Calculated properties

r²SCAN+rVV10 predicts that the reaction APTES → C9H22NO3Si* + H* (by C-H scission; APTES = (3-aminopropyl)triethoxysilane) on bare Ru(0001) slab (surface cell area 1.01 nm²) (remark: crowded by its periodic images) has a dTS(C–H) of the bond cleaved in the reaction of 1.43 Å, a lower bound on ν_imag of the transition state of 806 1/cm and a ZPE(TS) − ZPE(separated reactants) of -0.16 eV. r²SCAN+rVV10 predicts that the reaction BuCN → C5H8N* + H* (by C-H scission; BuCN = pentanenitrile) on bare W(110) slab (surface cell area 1.13 nm²) has a dTS(C–H) of the bond cleaved in the reaction of 1.59 Å, a lower bound on ν_imag of the transition state of 976 1/cm and a ZPE(TS) − ZPE(separated reactants) of -0.21 eV. r²SCAN+rVV10 gives the reaction SiMe3(OMe) → C4H11OSi* + H* (by C-H scission; SiMe3(OMe) = methoxytrimethylsilane) on bare Cu(111) slab (surface cell area 0.88 nm²) a dTS(C–H) of the bond cleaved in the reaction of 1.68 Å, a lower bound on ν_imag of the transition state of 968 1/cm and a ZPE(TS) − ZPE(separated reactants) of -0.17 eV. r²SCAN+rVV10 gives the reaction CH3* + H* → CH4(g) (recombinative desorption) at two neighbouring top atoms (Sc-CH3 and Ga-H) on H-precovered GaN(0001), reaction site excepted (H coverage of 3/4 monolayer, surface supercell of 1.05 nm²) a transition-state interatomic distance of the C–H bond made in the reaction of 1.54 Å, a TS bond length of the Sc–C bond that is cleaved of 2.30 Å, a TS bond length of the Ga–H bond that is cleaved of 1.91 Å and a lower bound on the magnitude of the imaginary frequency at the transition state of 1158 1/cm. r²SCAN+rVV10 predicts that the reaction CH3* + H* → CH4(g) (recombinative desorption) at two neighbouring top atoms (Si-CH3 and Si-H) on H-terminated 4H-SiC(0001) (except at the reaction site) (cell area 0.98 nm²) has a TS bond length of the new C-H bond of 1.23 Å, a TS bond length of the scissile Si-C bond of 2.21 Å, a TS bond length of the scissile Si-H bond of 2.15 Å and a transition-state ν_imag (lower bound) of 440 1/cm. r²SCAN+rVV10 predicts that the reaction CH3* + H* → CH4(g) (recombinative desorption) at the two atoms of the upper terrace's last dimer (Si-CH3 and Ge-H) on otherwise H-covered Si(001)-2×1 with rebonded SB steps (4.73 nm² cell) has a transition-state interatomic distance of the C–H bond made in the reaction of 1.41 Å, a TS bond length of the Si–C bond that is cleaved of 2.13 Å, a TS bond length of the Ge–H bond that is cleaved of 2.01 Å and a lower bound on the magnitude of the imaginary frequency at the transition state of 1191 1/cm. r²SCAN+rVV10 predicts that the reaction Zn(CH3)2(g) + H* → ZnCH3* + CH4(g) (exchange with a surface group; the molecule's C atom bonds to the surface group's H atom, and the rest of the molecule stays on the surface) at a surface P atom on H-passivated InP(001) with a 2×2 reconstruction (one H atom per surface dimer, 1.39 nm² supercell) has a transition-state interatomic distance of the C–H bond made in the reaction of 1.52 Å, a TS bond length of the Zn–C bond that is cleaved of 2.10 Å, a TS bond length of the P–H bond that is cleaved of 1.72 Å and a lower bound on the magnitude of the imaginary frequency at the transition state of 1133 1/cm. r²SCAN+rVV10 predicts that the reaction HfCp(NMe2)3 → C11H22HfN3* + H* (by C-H scission; HfCp(NMe2)3 = (cyclopentadienyl)tris(dimethylamido)hafnium) on bare Co(0001) slab (surface cell area 0.84 nm²) (remark: crowded by its periodic images) has a dTS(C–H) of the bond cleaved in the reaction of 1.58 Å, a lower bound on ν_imag of the transition state of 872 1/cm and a ZPE(TS) − ZPE(separated reactants) of -0.22 eV.